Simulation summary

Task: estimate the PET-OMAD-S (machine-learned potential) result for SrScCuTe3 (space group #63).
Answer: formation energy -1.12 eV per atom

Task: estimate the DFT-PBEsol result for a neutral Ni vacancy in CoPtNi2 (space group P4/mmm) (32-atom cell, from the pure elements).
Answer: defect formation enthalpy ΔHf 1.69 eV